Calculated properties

Calculations on Ca3O6W in C2/m, #12 with r2SCAN shifted to the HSE06 gap yield a n(0) of 2.01, a high-frequency dielectric constant of 4.05, a real part of the complex refractive index at 589 nm of 2.06, a double refraction at long wavelengths of 0.033, an optical birefringence at 589 nm of 0.039 and an Abbe number V_d of 27.
Calculations on C10H24AlN3 in P-1 with r2SCAN+rVV10 shifted to the HSE06 gap yield a n(0) of 1.62, a high-frequency dielectric constant of 2.63, a real part of the complex refractive index at 589 nm of 1.64, a double refraction at long wavelengths of 0.012, an optical birefringence at 589 nm of 0.012 and an Abbe number V_d of 56.